LaPtZn (P-6m2) | PET-OMat-S (machine-learned potential) (remark: without LO-TO splitting) | highest Γ-point phonon frequency: 189 1/cm
WC-type OsB | SG4 | volume: 10 Å³ per atom
In$_2$Al$_2$NP$_3$ (Amm2), -4.5% (001) biaxial strain, out-of-plane dimension fixed | GFN1-xTB (tight binding) | lowest optical phonon frequency at Γ (imaginary shown as negative): -58.31 1/cm
ordered TlOCl$_{0.5}$I$_{0.5}$ (Pmm2), +3.6% (001) biaxial strain, out-of-plane dimension fixed | r²SCAN+D3(BJ) (remark: without LO-TO splitting) | highest Γ-point phonon frequency: 481 1/cm
ordered Sc$_{0.5}$In$_{0.25}$Ga$_{0.25}$N (C2/m) | PET-OMAD-S+D3(BJ) (machine-learned potential) | directionally averaged lattice thermal conductivity κ$_L$ at 300 K: 7.878 W/mK | κ$_l$,avg (300 K, no isotope scattering): 7.892 W/mK
CaYAgTe$_3$ (Cmcm) | DFT-PBEsol | ΔH$_f$: -1.2 eV/atom
CaLa$_2$Ga$_3$ (P4/mmm) | DFT-PBEsol (remark: without LO-TO splitting) | highest Γ-point phonon frequency: 179 1/cm
Lu4PAsBiSb (P2/m) | DFT-HSE06 | ΔH$_f$: -1.4 eV/atom
KAg$_3$SnSe$_4$ (P$\bar{4}$3m) | PET-OMat-S (machine-learned potential) | volume: 33 Å³ per atom
GaTlF$_6$ (R$\bar{3}$) | TPSSh | volume: 14 Å³ per atom
Rb2Na2TiTe4 (C222) | DFT-PBEsol (remark: without LO-TO splitting) | highest Γ-point phonon frequency: 285 1/cm
CuAl2S3Br (Cm) | DFT-r2SCAN | ΔH$_f$: -1.1 eV/atom